We ran r²SCAN on LiAgAl2 (space group P4/mmm) and found that its density is 4.483 g/cm³, its mean distance to the nearest neighbour is 2.714 Å, its lattice constant a is 3.251 Å, its lattice constant c is 5.914 Å and its mean distance from the Li site to its 8 nearest neighbours is 2.695 Å.

We ran PBEsol on Mn3Rh (space group Pm-3m) (+2.25% biaxial strain in the (001) plane) (remark: doubtful) and found that its density is 9.383 g/cm³, its mean distance to the nearest neighbour is 2.554 Å, its shortest distance from Mn to its first shell of neighbours is 2.554 Å, its longest distance from Mn to its first shell of neighbours is 2.568 Å and its strain normal to the (001) plane is 1.126 %.

We ran r²SCAN on K$_2$BaSrSb$_2$ (space group P$\bar{4}$m2, No. 115) and found that its density is 3.384 g/cm³, its mean distance to the nearest neighbour is 3.506 Å, its lattice constant a is 5.746 Å, its lattice constant c is 8.124 Å and its mean distance from the K site to its 4 nearest neighbours is 3.519 Å.

When MnAu$_2$ (space group I4/mmm, No. 139) is calculated with r²SCAN, the density is 14.85 g/cm³, the mean distance to the nearest neighbour is 2.777 Å, the lattice constant a is 3.391 Å, the lattice constant c is 8.732 Å and the mean distance from the Mn site to its 12 nearest neighbours is 2.911 Å. As measured, MnAu2 (I4/mmm) has a density of 15.33 g/cm³ (body-centred tetragonal, powder, Debye-Scherrer X-ray diffraction) and a = 3.37 Å (MoSi2 type).

We ran HSE06 on TlCaRhI6 (space group P312) and found that its density is 4.870 g/cm³, its mean distance to the nearest neighbour is 2.833 Å, its lattice constant a is 7.623 Å, its lattice constant c is 7.513 Å and its mean distance from the Ca site to its 6 nearest neighbours is 3.120 Å.

We ran r²SCAN on Ta2NbW3C3 (space group P3m1) and found that its density is 14.65 g/cm³, its mean distance to the nearest neighbour is 2.144 Å, its lattice constant a is 3.089 Å, its lattice constant c is 14.30 Å and its mean distance from the W site to its 3 nearest neighbours is 2.128 Å.

We ran r²SCAN on CrCu$_5$ (space group P4/mmm, No. 123) (remark: not the ground state; doubtful) and found that its density is 8.982 g/cm³, its mean distance to the nearest neighbour is 2.467 Å, its lattice constant a is 2.467 Å, its lattice constant c is 11.23 Å and its mean distance from the Cu site to its 12 nearest neighbours is 2.524 Å.

When Y$_3$Al$_2$InN$_6$ (space group C2/m, No. 12) is calculated with r²SCAN, the density is 5.716 g/cm³, the mean distance to the nearest neighbour is 2.144 Å, the lattice constant a is 10.30 Å, the lattice constant b is 4.720 Å, the lattice constant c is 6.515 Å and the β of the conventional cell is 107.6 °.

We ran PBEsol on Mo$_6$GeSi$_2$ (space group P$\bar{6}$2m, No. 189) and found that its density is 8.910 g/cm³, its mean distance to the nearest neighbour is 2.551 Å, its lattice constant a is 6.964 Å, its lattice constant c is 3.126 Å and its mean distance from the Mo site to its first shell of neighbours is 2.702 Å.

We ran r²SCAN on PbGe$_9$Si$_2$ (space group P3m1, No. 156) and found that its density is 5.377 g/cm³, its mean distance to the nearest neighbour is 2.459 Å, its lattice constant a is 4.026 Å, its lattice constant c is 20.18 Å and its mean distance from the Pb site to its 4 nearest neighbours is 2.654 Å.

When Ta$_3$Nb$_2$W (space group Cmmm, No. 65) is calculated with r²SCAN, the density is 14.35 g/cm³, the mean distance to the nearest neighbour is 2.812 Å, the lattice constant a is 4.641 Å, the lattice constant b is 13.95 Å, the lattice constant c is 3.263 Å and the mean distance from Nb to its 8 nearest neighbours is 2.852 Å.

We ran HSE06 on CsBrF$_6$ (space group R$\bar{3}$m, No. 166) and found that its density is 3.486 g/cm³, its mean distance to the nearest neighbour is 2.029 Å, its lattice constant a is 8.117 Å, its lattice constant c is 8.185 Å and its mean distance from the Cs site to its 12 nearest neighbours is 3.273 Å.

When Hf$_3$ZrMo$_6$Cr$_2$ (space group R3m, No. 160) is calculated with r²SCAN, the density is 10.52 g/cm³, the mean distance to the nearest neighbour is 2.754 Å, the lattice constant a is 5.305 Å, the lattice constant c is 25.38 Å, the mean distance from Hf to its 16 nearest neighbours is 3.119 Å and the mean distance from Zr to its 16 nearest neighbours is 3.124 Å.

We ran r²SCAN on Ba2SeS2 (space group Cmc21) and found that its density is 4.529 g/cm³, its mean distance to the nearest neighbour is 2.780 Å, its lattice constant a is 8.350 Å, its lattice constant b is 8.901 Å, its lattice constant c is 8.243 Å and its mean distance from Se to its nearest neighbour is 2.317 Å.

When CaAuP (space group Cmcm) is calculated with PBEsol, the density is 7.326 g/cm³, the mean distance to the nearest neighbour is 2.671 Å and the mean distance from P to its 3 nearest neighbours is 2.444 Å.

When Ti$_3$In (space group Pmmn, No. 59) is calculated with r²SCAN, the density is 5.954 g/cm³, the mean distance to the nearest neighbour is 2.835 Å, the lattice constant a is 4.785 Å, the lattice constant b is 5.708 Å, the lattice constant c is 5.277 Å and the shortest distance from In to another atom is 2.854 Å.

When La$_2$SSe$_2$ (space group Immm, No. 71) is calculated with r²SCAN, the density is 4.600 g/cm³, the mean distance to the nearest neighbour is 2.968 Å, the lattice constant a is 4.268 Å, the lattice constant b is 5.894 Å, the lattice constant c is 13.43 Å and the mean distance from the La site to its 6 nearest neighbours is 2.979 Å.

When Pb6S3Se2Te (space group P3m1) is calculated with r²SCAN, the density is 6.324 g/cm³, the mean distance to the nearest neighbour is 2.917 Å, the lattice constant a is 5.181 Å, the lattice constant c is 18.36 Å and the mean distance from the Pb site to its 4 nearest neighbours is 2.975 Å.

We ran r²SCAN on NaSbTe2 (space group R3m) and found that its density is 5.139 g/cm³, its mean distance to the nearest neighbour is 3.135 Å, its lattice constant a is 4.370 Å, its lattice constant c is 23.44 Å and its mean distance from the Na site to its 6 nearest neighbours is 3.301 Å. In experiments on NaSbTe2 (cubic, Fm-3m), the density is 5.24 g/cm³ (calculated from lattice parameters; quenched, metastable).

When HfTi5N6 (space group P4/mmm) is calculated with r²SCAN, the density is 6.997 g/cm³, the mean distance to the nearest neighbour is 2.096 Å, the lattice constant a is 3.041 Å, the lattice constant c is 12.88 Å and the mean distance from the Hf site to its 6 nearest neighbours is 2.169 Å.

We ran PBEsol on Ta$_3$V (space group Cmcm, No. 63) and found that its density is 14.88 g/cm³, its mean distance to the nearest neighbour is 2.732 Å, its lattice constant a is 9.017 Å, its lattice constant b is 9.135 Å, its lattice constant c is 3.217 Å and its mean distance from the Ta site to its 14 nearest neighbours is 2.976 Å.

When BaO (space group P63/mmc) is calculated with r²SCAN, the density is 5.118 g/cm³, the mean distance to the nearest neighbour is 2.620 Å, the lattice constant a is 4.539 Å, the lattice constant c is 5.577 Å and the shortest distance from Ba to another atom is 2.620 Å. Measurements on BaO (halite, Fm-3m) find a density of 6.09 g/cm³ (calculated from molar volume).

When NaTlS$_5$ (space group Cm, No. 8) is calculated with r²SCAN, the density is 3.635 g/cm³, the mean distance to the nearest neighbour is 2.320 Å, the lattice constant a is 10.54 Å, the lattice constant b is 8.122 Å, the lattice constant c is 4.142 Å and the β of the conventional cell is 92.94 °.

We ran PBEsol on TaSiP$_2$ (space group Amm2, No. 38) and found that its density is 7.341 g/cm³, its mean distance to the nearest neighbour is 2.379 Å, its lattice constant a is 3.412 Å, its lattice constant b is 3.373 Å, its lattice constant c is 10.65 Å and its mean distance from the Ta site to its 9 nearest neighbours is 2.692 Å.

When CoSbS$_4$ (space group C2/m, No. 12) is calculated with r2SCAN+rVV10, the density is 4.345 g/cm³, the mean distance to the nearest neighbour is 2.322 Å, the lattice constant a is 11.50 Å, the lattice constant b is 3.477 Å, the lattice constant c is 6.004 Å and the β of the conventional cell is 100.3 °.

We ran HSE06 on CsTlPb2Cl6 (space group R3) and found that its density is 4.483 g/cm³, its mean distance to the nearest neighbour is 2.970 Å, its lattice constant a is 7.956 Å, its lattice constant c is 19.55 Å and its mean distance from the Cs site to its 6 nearest neighbours is 3.610 Å.

We ran r²SCAN on CdHg4Zn3Te8 (space group P3m1) and found that its density is 6.736 g/cm³, its mean distance to the nearest neighbour is 2.750 Å, its lattice constant a is 4.509 Å, its lattice constant c is 29.85 Å and its mean distance from the Te site to its 4 nearest neighbours is 2.776 Å.

We ran r²SCAN on Mg$_2$Sb$_2$SeS$_3$I$_2$ (space group Cm, No. 8) and found that its density is 4.540 g/cm³, its mean distance to the nearest neighbour is 2.618 Å, its lattice constant a is 13.41 Å, its lattice constant b is 3.981 Å, its lattice constant c is 9.898 Å and its β of the conventional cell is 93.14 °.

We ran r²SCAN on Fr$_2$Na$_3$BrCl$_4$ (space group Cm, No. 8) and found that its density is 3.809 g/cm³, its mean distance to the nearest neighbour is 2.928 Å, its lattice constant a is 15.59 Å, its lattice constant b is 4.557 Å, its lattice constant c is 11.00 Å and its β of the conventional cell is 124.7 °.

When SrCaPb$_2$TeSe$_2$S (space group Pm, No. 6) is calculated with HSE06, the density is 5.979 g/cm³, the mean distance to the nearest neighbour is 3.000 Å, the lattice constant a is 7.581 Å, the lattice constant b is 4.371 Å, the lattice constant c is 7.637 Å and the β of the conventional cell is 109.3 °.

We ran PBEsol on Cs$_2$Mg$_2$AsSb (space group P4mm, No. 99) and found that its density is 4.320 g/cm³, its mean distance to the nearest neighbour is 3.102 Å, its lattice constant a is 4.754 Å, its lattice constant c is 8.691 Å and its mean distance from the Cs site to its 13 nearest neighbours is 3.943 Å.

When HfNbRuZn (space group I4/mmm, No. 139) is calculated with r²SCAN, the density is 10.94 g/cm³, the mean distance to the nearest neighbour is 2.767 Å, the lattice constant a is 4.445 Å, the lattice constant c is 13.45 Å, the mean distance from Hf to its 8 nearest neighbours is 2.787 Å and the mean distance from Nb to its 8 nearest neighbours is 2.787 Å.